Simulation summary

monoclinic HfO2 (P2_1/c), calcium–nitrogen defect pair (CaHf–NO), charge 0, spin 1/2, on the O site with 3 Hf at a mean 2.08 Å, about C1 symmetry, nucleus: Hf with 6 O at 2.05 to 2.25 Å and 1 N at 2.40 Å, 2.4 Å from the atom with the most spin by PBEsol on HSE06 geometries => net spin within the atom's Voronoi cell 0.009 electrons